1. Ir1 Mo1 (R-3m, no. 166): revPBE calculated E_g 0.00 eV; vs measured: Ir1 Mo1 (Pmma): band gap 0 eV (a metal, no gap)